CsCl-type AlIr, Pd incorporated on the Al sublattice (Pd_Al), 1 out of 16 by DFT (r2SCAN) => lattice constant a 3.000 Å, mean distance from the doped site to its 8 nearest neighbours 2.666 Å, change in volume per atom 0.681 %
Fe2CaBa3O9 (No. 164), Ga incorporated on the Fe sublattice (Ga_Fe), 1 out of 6 by DFT (r2SCAN) => lattice constant a 5.743 Å, lattice constant c 7.096 Å, mean distance from the doped site to its 6 nearest neighbours 2.083 Å, change in volume per atom 3.005 %